Calculated properties

At the LAK on r²SCAN geometries level, an O atom (bonded to 3 In and 1 Ga; 3.65 Å from the defect) at an O vacancy (charge 0; the missing O was bonded to 2 In and 2 Zn; nearest metals Zn at 1.5 Å, In at 1.9 Å, In at 2.3 Å, Zn at 2.3 Å and Zn at 3.5 Å) in amorphous In-Ga-Zn-O (In:Ga:Zn = 3:1:1) (remark: such values missed their lab check; a learned potential made the glass; it may ionize in a larger cell) shows a quadrupole coupling C_Q of ¹⁷O of -3.54 MHz.